First-principles data

bare Cu(111) surface, I atom (in H2ISi; bonded to Si, and to 3 Cu of the surface) of reacted SiH2I2 (split into H2ISi (on Cu) and I (on Cu)), adsorbed at an areal density of 1.14/nm² by PBEsol ΔSCF on r2SCAN+rVV10 geometries (remark: its lab check passed, but had no case like this; other products may be lower) -> binding energy E_b of the iodine 3d5/2 level with respect to the Fermi energy after calibration to one experimental line 619.84 eV
pristine Ru(0001), MoCl5 adsorbed, simulation cell cross-section 1.01 nm² by optB88-vdW//r2SCAN+rVV10 (remark: not checked against measurements) -> adsorption energy for molecular (undissociated) adsorption, negative if favourable -5.10 eV
O vacancy near the interface in HfO2/SiO2/Si(001), 2.6 Å into the amorphous SiO2 from interface 4, the lower (001) face of Si against SiO2, at a site bonded to 2 Si, Fermi level at the VBM of Si, against O2 molecules by HISS (remark: one site in one model; includes a wider rearrangement of the stack; not converged with the cell's size; not checked against measurements) -> formation energy (q = 0) 5.84 eV
non-crystalline In–Ga–Zn oxide with [In]:[Ga]:[Zn] = 1:3:2, O atom (neighbours Ga at 1.92 Å (which has 4 O), In at 2.17 Å (5 O), In at 2.22 Å (6 O), In at 2.47 Å (6 O)), melt-quench model no. 1, without defects, 1 eV smearing, energy calibration from the experimental ZnO peak position by r2SCAN with a full core hole (remark: such values missed their lab check; a learned potential made the glass) -> O K-edge XANES onset energy at σ = 0.25 Mb 531.93 eV, normalized first moment of the O K-edge XAS spectrum over 528–548 eV 538.39 eV, 1st peak energy in O K-XANES (of 3 peaks) 533.7 eV, O K-edge XAS peak position (peak 2 of 3) 537.9 eV, O K-edge XANES peak position (peak 3 of 3) 539.7 eV